At the r2SCAN's bands fitted to HSE06's (with spin-orbit coupling) level, tetragonal Ga<sub>2</sub>GeTe (I-42d, tetragonal) (temperature: 600, bands: hse06, carriers: electrons, doping: 19) shows an input bandgap (HSE06+SOC) of 1.00 eV.
At the r²SCAN level, tetragonal Zn<sub>4</sub>Pt<sub>2</sub>Mg (P4<sub>2</sub>/mnm, tetragonal) shows a root-mean-square band velocity at E<sub>F</sub> of 8.35 10⁵ m/s, an intraband plasma frequency for a-axis polarisation of 5.88 eV, a plasma frequency along the b axis of 5.88 eV and a plasma energy along the c direction of 7.71 eV.
At the phonons alone in PBEsol, at 300 K level, hexagonal Ru<sub>3</sub>Sc<sub>3</sub>BP<sub>2</sub> (P-62m, hexagonal) shows an electron mean free path at 300 K of 8.4 nm.
Measurements on SrTa2O6 (phase not stated) find a static permittivity of 110. According to HSE, SrTa2O6 (Pnma) has a low-frequency dielectric constant of 49.0.